First-principles data

[LAK on r2SCAN geometries] low-density non-crystalline InGaZnO4 (mass density 5.24 g/cm³), O atom (bonded to 1 In, 1 Ga and 1 Zn at 1.81 to 2.20 Å), pristine, quenched model 1 (remark: such values missed their lab check; a learned potential made the glass): ¹⁷O NMR quadrupolar coupling parameter C_Q = 3.08 MHz